compound	space group	case	theory	remark	result
fluorinated wurtzite ZnO(10-10) slab, 11.9 F per nm²	-	O atom (bonded to H and C; donating an H bond to F) of intact adsorbed HCOOH, adsorbed at an areal density of 0.75/nm²	HSE06 ΔSCF on r2SCAN+rVV10 geometries	its lab check passed, but had no case like this; the surface is metastable, as it has a lower form; at best metastable, as a reacted form is lower	binding energy Eb of the oxygen 1s level with respect to the vacuum level of the surface without adsorbates (calibrated to one measured line) 540.56 eV; O 1s BE shift from the substrate signal 3.31 eV
Ni3Si (nickel silicide)	Pm-3m, no. 221	Cl trapped at a vacancy of Si, chlorine with 12 Ni in its first coordination shell	r²SCAN	-	Cl LVM energy (lowest of 3 modes, fixed host) 16 meV; Cl vibrational energy ħω (middle of three modes, frozen host lattice) 16 meV; ħω_max of the three Cl modes (fixed host) 16 meV